dehydrated amorphous SiO<sub>2</sub> with strained, exposed Si sites and 1.4 free OH/nm², C atom (in C2F3O2; bonded to 3 F and C) of reacted CF3COOH (split into C2F3O2 (on Si) and H (on O)), areal coverage of 0.69 per square nanometer | PBEsol ΔSCF on r2SCAN+rVV10 geometries (remark: its lab check passed, but had no case like this; one small patch, and a learned potential made the glass; the surface is metastable, as it has a lower form; other products may be lower) | C 1s binding energy (referenced to the vacuum level of the adsorbate-free surface, calibrated to one measured line): 298.36 eV